Computed values

optB88-vdW//rev-vdW-DF2 gives the elementary step C2H4* + O* → CH2CH* + OH* on Mo(321) (remark: the same calculation in rev-vdW-DF2 missed its lab check) a barrier height from the separately adsorbed reactants of 1.33 eV.
r2SCAN+rVV10//rev-vdW-DF2 gives the elementary step CH3C(C)C(CH3)CO* + O* → CH2C(C)C(CH3)CO* + OH* on Ru(10-15) (remark: the same calculation in rev-vdW-DF2 missed its lab check) a barrier height from the separately adsorbed reactants of 1.26 eV.